{"formula": "diamond-cubic Ge", "sg": "Fd-3m", "case": "Si on Ge's site next to Sn on Ge's site, at the measured lattice, charge 0, atom: Ge with 3 Ge at 2.44 Å and 1 Sn at 2.58 Å, 2.6 Å from the defect", "xc": "r2SCAN ΔSCF", "remark": "such values missed their lab check; one k-point can split like atoms by about 0.3 eV", "binding-energy shift of the Ge 2p photoemission peak from its position in the defect-free material [eV]": -0.11, "Ge 2p BE shift due to initial-state effects, relative to the perfect lattice [eV]": -0.08, "final-state relaxation contribution to the Ge 2p BE shift from the perfect-lattice value [eV]": -0.03}